Calculated properties

DFT (r2SCAN) predicts that NaLa2OsO6 (P21/c) (remark: without LO-TO splitting) has a top zone-centre optical mode of 699 cm-1.
r2SCAN+rVV10 predicts that NiMnTeS (No. 160) (remark: without LO-TO splitting) has a top zone-centre optical mode of 336 cm-1.
r2SCAN+U predicts that Ni4Nb2O9 (No. 60) (remark: without LO-TO splitting) has a top zone-centre optical mode of 855 cm-1.
DFT (r2SCAN) gives Mg2MnAl3S8 (No. 166) (remark: without LO-TO splitting) a top zone-centre optical mode of 415 cm-1.